Calculated properties

Formula & Case & Method & Remark & Fermi level, counted upwards from the conduction band minimum, at which the ion takes two electrons and parts into a neutral O vacancy and a distant ion (charge +1) [eV] \\
\hline
Cl on O's site in amorphous InGaZnO4 of low density (5.24 g/cm³) & at an O site originally bonded to Zn at 2.02 Å, Zn at 2.04 Å, In at 2.22 Å, In at 2.23 Å & HISS & a learned potential made the glass; not checked against measurements; one site in one model & 0.37 \\
F dopant at the O site of amorphous In-Zn-O with cation ratio In:Zn = 1:1 & on a fourfold-coordinated O site with Zn (1.92, 1.96, 2.04 Å) and In (2.21 Å) neighbors in the pristine host & HSE06 & a learned potential made the glass; not checked against measurements; one site in one model; includes a lasting rearrangement of the glass & 0.97 \\
F dopant at the O site of amorphous In-Zn-O with cation ratio In:Zn = 1:2 & O site originally coordinated by three Zn atoms at 1.86, 1.90 and 1.90 Å & HSE06 & a learned potential made the glass; not checked against measurements; one site in one model & 0.45 \\
Cl dopant at the O site of amorphous Ga-Zn-O with cation ratio Ga:Zn = 2:1 & at the oxygen site bound to gallium at 1.82 and 1.84 Å and to zinc at 1.95 Å before defect formation & HSE06 (relaxed in HSE06) & a learned potential made the glass; not checked against measurements; one site in one model & -0.09 \\
F dopant at the O site of amorphous In-Ga-O with cation ratio In:Ga = 3:1 & O site originally coordinated by three In atoms at 2.14, 2.19 and 2.28 Å & HSE06 (relaxed in HSE06) & a learned potential made the glass; not checked against measurements; one site in one model & 0.93 \\
Cl dopant at the O site of amorphous In-Ga-O with cation ratio In:Ga = 1:2 & O site originally coordinated by three Ga atoms at 1.86, 1.87 and 2.06 Å & HISS & a learned potential made the glass; not checked against measurements; one site in one model; includes a lasting rearrangement of the glass & 0.54 \\
F on O's site in amorphous Ga-Zn oxide (Ga:Zn = 5:1) & at an O site originally bonded to Ga at 1.84 Å, Ga at 1.92 Å, Ga at 1.96 Å & DD-PBE0 & a learned potential made the glass; not checked against measurements; one site in one model & -0.21 \\
F on O's site in amorphous In-Ga-Zn oxide (In:Ga:Zn = 10:1:1) & at an O site originally bonded to In at 2.11 Å, In at 2.18 Å, In at 2.20 Å, In at 2.44 Å & r2SCAN & a learned potential made the glass; not checked against measurements; one site in one model & 1.17 \\